Computed values

| Crystal | Symmetry | Case | Theory | Remark | Result |
|---|---|---|---|---|---|
| gaseous Ru(PF3)3 | - | name: tris(trifluorophosphine)ruthenium | B2GP-PLYP-D3(BJ)//ωB97X-D3(BJ) | a ground state's spin is unsure | electronic energy of the triplet relative to the singlet 0.26 eV |
| the gas-phase reaction SnCpCl3 → SnCpCl2 + Cl | - | - | a collision-limit estimate on ωB97M(2)//PBE0-D3(BJ) | not checked against measurements | log10 of an upper bound on the high-pressure rate constant in s⁻¹ (200 °C) -22.0; log10 of an upper bound on the high-pressure rate constant in s⁻¹ (300 °C) -15.0; log10 of an upper bound on the high-pressure rate constant in s⁻¹ (400 °C) -10.2 |
| non-crystalline InGaZnO4 formed by cooling at 3 kelvin per picosecond | - | O atom (bonded to 3 Ga; 3.84 Å from the defect) at interstitial H (charge +1; as a hydroxyl; nearest metals Ga at 2.3 Å, Ga at 2.4 Å, In at 2.6 Å, Ga at 3.0 Å and Ga at 3.0 Å) | LAK on r2SCAN geometries | such values missed their lab check; a learned potential made the glass | quadrupole coupling C_Q of ¹⁷O 4.33 MHz |
| planar-constrained hexagonal h-GaN with 33.3% of the cations replaced by Y | - | clamped to the wurtzite phase's (0001) plane at -3% biaxial strain, one quasi-random Ga32Y16N48 cell | r2SCAN | not checked against measurements | lattice constant a 3.303 Å; lattice constant c 5.955 Å |
| TaN(100) slab (cubic polymorph), initially bare, with Cl surface coverage of 1.3 atoms per square nanometre | - | 0.77 nm² cell | rev-vdW-DF2//r2SCAN+rVV10 | the starting surface has a lower form | work function 4.44 eV; change in work function from the unmodified surface 0.93 eV |
| SiO2 on Si0.75Ge0.25(001) strained to Si | - | Si atom (bonded to 1 O at 1.62 Å, 1 F at 2.02 Å, 1 Si at 2.27 Å and 1 Ge at 2.37 Å; bonded to the added F; 0.4 Å into the amorphous SiO2 from the interface) at an O vacancy with added F (charge +1; 1.8 Å into the amorphous SiO2 from the interface) in a stack | HSE06 | one small model of the interface; the alloy is an ordered stand-in | intrinsic-atomic-orbital (IAO) charge of Si (ground state) 0.92 e |
| polar orthorhombic (Pca21) ZrO2 with La on 6.25% of the cation sites and Nb on 6.25% of the cation sites | - | stress-free, one quasi-random Zr28La2Nb2O64 cell, single domain, axis 1 the long one and 3 along the polarization as counted from fluorite | r2SCAN+rVV10 | not checked against measurements | piezoelectric constant d33 -3.7 pm/V; piezoelectric constant d31 -4.2 pm/V; piezoelectric constant d32 -2.6 pm/V; piezoelectric constant d15 -3.7 pm/V; piezoelectric constant d24 10.0 pm/V; piezoelectric constant d33,f of a clamped film (along c) -5.87 pm/V |
| gaseous IrO2F2 | - | name: difluorodioxoiridium | r2SCAN-D4//ωB97X-D3(BJ) | not checked against measurements; the double hybrid and the other functionals disagree | anion vertical detachment energy 4.56 eV |
| Ru(EtCp)(dmpd) adsorbed on Ru(0001) precovered with 10.1 H per nm² | - | 1.59 nm² cell, dmpd: 2,4-dimethylpentadienyl | r2SCAN+rVV10//rev-vdW-DF2 | the same calculation in rev-vdW-DF2 missed its lab check on clean surfaces; the search may have missed a lower arrangement of the layer | adsorption energy (negative if bound) -1.65 eV; change in adsorption energy from the clean surface (positive if weaker) 0.28 eV |
| α-germanium selenide | Pnma | B at the Ge position (BGe) | DD-RSH-CAM | - | distance from the B atom to its nearest neighbour, Se (charge +1) 1.94 Å; displacement of the B atom from the lattice site (charge +1) 1.18 Å; distance from the B atom to its nearest neighbour, Se (charge -1) 2.01 Å; displacement of the B atom from the lattice site (charge -1) 1.68 Å |
| substitutional defect Ge_Ga in an unsupported GaTe sheet one monolayer thick | - | - | rev-vdW-DF2 | not checked against measurements | formation energy when neutral (from diamond-structure Ge and solid Ga) 1.25 eV |
| Li2Sr3 | P42/mnm | r2SCAN structure | r2SCAN+SOC | the structure isn't fully relaxed | product ρλ of resistivity and mean free path (constant mean free path, along a) 34.6 ×10⁻¹⁶ Ω m²; product ρλ of resistivity and mean free path (constant mean free path, along c) 31.2 ×10⁻¹⁶ Ω m²; product ρλ of resistivity and mean free path (constant mean free path, from the conductivity's mean over directions) 33.4 ×10⁻¹⁶ Ω m² |
| amorphous In-Ga-Zn oxide (In:Ga:Zn = 5:1:3) | - | In atom (bonded to 5 O at 2.05 to 2.29 Å), defect-free, quenched sample 2 | LAK on r2SCAN geometries | such values missed their lab check, which had only other elements; a learned potential made the glass | quadrupole coupling C_Q of ¹¹⁵In -276 MHz |
| F2 on a Si(100)-(2×1) slab whose dimer atoms each carry one Cl | - | coverage 0.85 per nm², intact | RPBE-D3//r2SCAN+rVV10 | not checked against measurements; at best metastable, as a reacted form is lower in r2SCAN+rVV10 | adsorption energy (negative if bound) -0.06 eV |
| TaMoN | P4/nmm | r2SCAN structure | HSE06 | the lattice has imaginary phonons at 295 K in one or more functionals | product ρλ of resistivity and mean free path (constant mean free path, along a) 9.52 ×10⁻¹⁶ Ω m²; product ρλ of resistivity and mean free path (constant mean free path, along c) 93.7 ×10⁻¹⁶ Ω m²; product ρλ of resistivity and mean free path (constant mean free path, from the conductivity's mean over directions) 13.6 ×10⁻¹⁶ Ω m² |
| single Ru adatom on the Ta_0.75Ag_0.25 top layer of Ta(110) | - | - | transition-state theory on r2SCAN+rVV10 | not checked against measurements; the added element's arrangement is assumed | rate per path of hopping in the easiest direction (25 °C) 6.3e-14 s⁻¹; rate per path of hopping in the easiest direction (100 °C) 8.9e-09 s⁻¹; rate per path of hopping in the easiest direction (250 °C) 0.0067 s⁻¹; rate per path of hopping in the easiest direction (400 °C) 12 s⁻¹ |